{"formula": "hexagonal LiWN2", "sg": "P63/mmc", "xc": "r²SCAN", "modulus of elasticity in shear [GPa]": 92, "Young's modulus (Y) [GPa]": 236}
{"formula": "cubic Ta6FeIr", "sg": "Pm-3", "xc": "r²SCAN", "maximum local moment m_max [μ_B]": 2.43, "magnetic polarization J [T]": 0.00, "absolute spin polarisation at the Fermi level [%]": 0.00, "min(E_non-FM) − EFM [meV per magnetic atom]": -158}
{"formula": "trigonal BiGaTeO6", "sg": "P-31c", "case": "(0001) face", "xc": "r²SCAN", "remark": "may be polar", "surface formation energy [J/m^2]": 2.19}
{"formula": "monoclinic Ho2Sc3Se6", "sg": "C2/m", "xc": "r²SCAN", "elongation ratio of the Wulff shape": 1.01, "particle flatness (Wulff model)": 1, "Wulff area fraction of the main facet family [%]": 66, "average surface energy of the equilibrium crystal shape [J/m^2]": 0.53, "formation energy ΔEf for a 5 nm crystallite [eV per atom]": -1.905, "Wadell sphericity of the Wulff polyhedron": 0.81}
{"formula": "monoclinic Ni9IrPt2", "sg": "C2/m", "xc": "r²SCAN", "maximum local moment m_max [μ_B]": 0.90, "magnetic polarization J [T]": 0.73, "absolute spin polarisation at the Fermi level [%]": 69, "min(E_non-FM) − EFM [meV per magnetic atom]": 53}
{"formula": "trigonal CaMgAl4C4", "sg": "P-3m1", "xc": "r²SCAN", "total magnetic moment per atom [μB/atom]": 0.00}
{"formula": "GdScS3", "sg": "Pnma", "xc": "a learned potential, on slabs that it relaxed and DFT didn't", "⟨γ⟩_Wulff (MLIP-relaxed slabs, not DFT-relaxed) [J/m^2]": 0.80, "surface area share of the dominant form in the equilibrium morphology (slabs relaxed by ML potential, not DFT) [%]": 32, "equilibrium morphology flatness from MLFF-optimised slabs without DFT re-optimisation": 1.72, "elongation of the Wulff construction from slabs optimized with a machine learning interatomic potential but not with DFT": 1.07, "sphericity Ψ of the Wulff construction from slabs optimized with a machine-learned interatomic potential and not with DFT": 0.87}
{"formula": "cubic IrGa2", "sg": "Fm-3m", "case": "(111) face", "xc": "r²SCAN", "surface formation energy [J/m^2]": 1.02}
{"formula": "SiC", "sg": "Pnnm", "xc": "HSE06", "theoretical energy band gap [eV]": 3.23, "observed": "SiC (phase not stated): band gap = 3.0 eV (300 K, hexagonal polytype, c = 15.117 A)"}
{"formula": "tetragonal KTl2In3Te2Se4", "sg": "I4/mcm", "xc": "the study of doping limits (r2SCAN+rVV10, against HSE06's band edges)", "VBM-referenced Fermi energy at the hole-doping limit [eV]": -0.47, "n-type dopability limit below the conduction-band minimum (CBM) [eV]": 0.22}
{"formula": "monoclinic Li2Cr2O7 (lithium bichromate)", "sg": "C2/m", "xc": "r2SCAN+rVV10", "volume per atom [A^3/atom]": 14.0}
{"formula": "tetragonal Zn5Te4Se", "sg": "I-4", "case": "Sb replacing Te (Sb(Te))", "xc": "r2SCAN, against HSE06's band edges", "EA − EV [eV]": 0.53, "depth ΔE of the deepest defect level from the closer of Ec and Ev [eV]": 0.53, "acceptor-related photoluminescence band maximum ħω_max [eV]": 1.56, "classical energy barrier to non-radiative capture at the defect [eV]": 5.05}
{"formula": "orthorhombic Sc2W5B7", "sg": "Cmcm", "xc": "r²SCAN", "volume per atom [A^3/atom]": 10.7}
{"formula": "face-centered cubic palladium", "xc": "r²SCAN", "maximum local moment m_max [μ_B]": 0.44, "magnetic polarization J [T]": 0.32, "absolute spin polarisation at the Fermi level [%]": 79, "min(E_non-FM) − EFM [meV per magnetic atom]": 11.7}
{"formula": "PdAl3", "sg": "Cmcm", "case": "(010) surface", "xc": "PBEsol", "surface formation energy [J/m^2]": 1.24}
{"formula": "HgF2", "sg": "Fm-3m", "xc": "r2SCAN+rVV10", "density [g/cm3]": 9.42, "cohesion energy [eV per atom]": 2.49, "observed": "cohesive energy = 2.25 eV per atom (heats of formation)"}